DFT results

Calculations on anatase TiO2 with 1 Ca for Ti and 2 interstitial H in 16 formula units (lowest arrangement found, stress-free, space group C2, the ideal anatase cell's axes a ≤ b, single domain at 0 K and fixed strain) with LDA (remark: the same calculation in r2SCAN+rVV10 missed its lab check) yield a mean static relative permittivity of 37.2, a zero-frequency relative permittivity along a of 43.5, a static permittivity in the b direction of 43.5 and a static relative permittivity along the c axis of 24.7.